Within GGA-PBEsol, Mg substituting for Mn (next to 4 Ge and 4 Mn) in inverse Heusler Mn2CoGe (F-43m) (6.25% Mg) (remark: doubtful) is found to have a unit cell dimension a of 5.684 angstrom, an average distance from the dopant site to its 8 nearest neighbors of 2.539 angstrom and a volumetric strain based on volume per atom of 1.964 %.
Within r2SCAN meta-GGA, Ni6AlTe2 (Cm) is found to have a unit cell dimension a of 5.231 angstrom, a lattice constant b of 5.231 angstrom and a length of lattice vector c of 9.782 angstrom.
Within r2SCAN meta-GGA, Ta replacing W (site 1 of 2) in WCa3O6 (R-3, No. 148) (1-in-4 replacement) is found to have a unit cell dimension a of 9.388 angstrom, a length of lattice vector c of 11.01 angstrom, an average distance from the dopant site to its 6 nearest neighbors of 1.988 angstrom and a volumetric strain based on volume per atom of 0.978 %.
Ag replacing Sn in 4H-SnS2 (1-in-8 replacement) was studied in r²SCAN+D3(BJ), where its unit cell dimension a equals 3.650 angstrom, its length of lattice vector c equals 11.80 angstrom, its average distance from the dopant site to its 6 nearest neighbors equals 2.527 angstrom and its volumetric strain based on volume per atom equals -1.479 %.